Calculated properties

Pt₂NiPd₂ (Cm) by PET-OMat-S (machine-learned potential) → transverse speed of sound in a polycrystal 1.926 km/s, elastic Debye temperature 264.5 K
TaNb₃As₄O₂₀ (Pm) by PBE → volume 16 Å³ per atom